Simulation summary

[rMS-RPBEl] monoclinic Mg₂ZnCd₃Se₃Te₃ (space group Cm, #8): mean atomic volume = 30.8 Å³/atom
[r2SCAN+D4] tetragonal RbK₄CuO₂Te (space group P4/mmm, #123) (remark: doubtful): direction-averaged hole mass mh (harmonic mean) = 3.311 m_0
[r2SCAN] tetragonal Li₂MgCdSb₂ (space group P4̄m2, #115): theoretical density = 4.441 g cm⁻³, mean nearest-neighbor separation = 2.876 angstrom, cell length a = 4.709 angstrom, c-axis length = 6.644 angstrom, average distance from the Sb site to its 8 nearest neighbors = 2.882 angstrom
[r2SCAN] rhombohedral In₄Si₃GeO₁₄ (space group R3̄m, #166): formation enthalpy = -2.26 eV atom⁻¹
[HSE06+D3(BJ)] triclinic Zr₃STe₃Se₂ (space group P1, #1): DOS within ~0.2 eV of EF = 0.038 states/eV per atom
[PBEsol] tetragonal Rb₂NaInF₆ (space group I4/m, #87): static dielectric constant κ = 9.1
[r2SCAN] MgZnSe2 (space group Pmc21) (remark: without LO-TO splitting): highest-frequency Γ mode without LO–TO splitting = 294 cm-1
[PBEsol] BaCaSnO4 (space group Cmcm), on the lattice of BaSrSnO4 (remark: without LO-TO splitting): highest-frequency Γ mode without LO–TO splitting = 734 cm-1
[PBEsol] rhombohedral Al₂NP (space group R3m, #160), (0001) plane strained biaxially by -1.5%: mean atomic volume = 14.6 Å³/atom
[PBEsol] monoclinic Mg₄TaNbN₆ (space group C2, #5): mean atomic volume = 12.2 Å³/atom
[PBEsol] cubic SrHe₂TiF₆ (space group Fm3̄m, #225): frequency of the lowest Γ-point optical mode (negative values denote imaginary frequencies) = 30.10 cm-1, average electronic part of the relative permittivity = 2.115, static refractive index n(0) averaged over directions = 1.454, refractive index difference ne − no = 0.000
[r2SCAN] tetragonal IrCu₈ (space group I4/mmm, #139), -1.5% [110] uniaxial strain (remark: without LO-TO splitting): highest-frequency Γ mode without LO–TO splitting = 245 cm-1
[BEEF-vdW] hexagonal RbY₂InS₄ (space group P6̄m2, #187): mean atomic volume = 27.3 Å³/atom
[PBEsol] orthorhombic MgScInZn (space group Pmmm, #47): formation enthalpy = -0.31 eV atom⁻¹
[HSE06] L12 TiPd₃, uniaxial [111] strain of +3%, laterally clamped (remark: without LO-TO splitting): highest-frequency Γ mode without LO–TO splitting = 219 cm-1
[r2SCAN] PbSiO4 (space group C2221) (remark: doubtful): cell length a = 6.269 angstrom, b lattice parameter = 7.270 angstrom
[rVV10] monoclinic HfSn₂S₄Se₂ (space group Cm, #8) (remark: without LO-TO splitting): highest-frequency Γ mode without LO–TO splitting = 306 cm-1
[r2SCAN+rVV10] Cr3N2 (space group R-3m), -2.4% uniaxial strain along [1-100], other dimensions held: DOS within ~0.2 eV of EF = 0.670 states/eV per atom, strain energy per atom = 9.773 meV/atom, tension-positive uniaxial stress = -15.55 GPa
[r2SCAN] tetragonal VNb₂Mo₅ (space group I4/mmm, #139): theoretical density = 9.393 g cm⁻³, mean nearest-neighbor separation = 2.740 angstrom, cell length a = 6.325 angstrom, c-axis length = 6.333 angstrom, average distance from the V site to its 8 nearest neighbors = 2.740 angstrom
[r2SCAN] AlLaRu2Ge2 (space group P4mm): mean atomic volume = 19.7 Å³/atom
[PBEsol] hexagonal Ca₃As₂P (space group P6̄2m, #189), +1.5% [0001] uniaxial strain: DOS within ~0.4 eV of EF = 0.115 states/eV per atom, strain energy per atom = 1.517 meV/atom, tension-positive uniaxial stress = 1.263 GPa
[r2SCAN] SrHOI (space group P63mc), at 1.5 GPa (remark: without LO-TO splitting): highest-frequency Γ mode without LO–TO splitting = 3720 cm-1
[BEEF-vdW] orthorhombic TlInZnSiTe₄ (space group I222, #23): mean atomic volume = 32.6 Å³/atom
[MACE-MPA-0+D3(BJ) (machine-learned potential)] CaMg2Se3 (space group P-3m1): incompressibility = 63 GPa
[r2SCAN] tetragonal InYSn₂ (space group P4/mmm, #123) (remark: doubtful): mean magnitude of the group velocity on the Fermi surface = 8.006 10⁵ m/s
[PBEsol] LiRhSe2 (space group R3m): mean atomic volume = 19.5 Å³/atom
[PET-OMat-S (machine-learned potential)] SrInBi (space group P3m1): Hill shear modulus = 10.24 GPa, Young's modulus E in the Hill approximation = 26.94 GPa, elastic stiffness coefficient c11 = 45.71 GPa, elastic stiffness coefficient c12 = 16.21 GPa, elastic stiffness coefficient c13 = 20.87 GPa, elastic stiffness coefficient c33 = 23.53 GPa
[PBEsol] trigonal Ba₃PbZr₂O₉ (space group P3̄m1, #164): Hill shear modulus = 84.23 GPa, Young's modulus E in the Hill approximation = 212.6 GPa, elastic stiffness coefficient c11 = 258.1 GPa, elastic stiffness coefficient c12 = 90.55 GPa, elastic stiffness coefficient c13 = 98.10 GPa
[rSCAN] SnGe3Si8 (space group P3m1) (remark: doubtful: it includes the strain energy of another functional's geometry): formation enthalpy = 0.07 eV atom⁻¹
[PBEsol] tetragonal La₄CuIn (space group P4/mmm, #123) (remark: doubtful: the k-mesh, or the interpolation on it, may be too coarse): cell length a = 3.757 angstrom, c-axis length = 12.16 angstrom
[LAK] hexagonal Mg₄IrRhSn₂ (space group P6̄m2, #187) (remark: doubtful: it includes the strain energy of another functional's geometry): formation enthalpy = -0.43 eV atom⁻¹
[PBEsol] monoclinic Li₂Ga₂S₃Se (space group C2, #5): mean atomic volume = 20.5 Å³/atom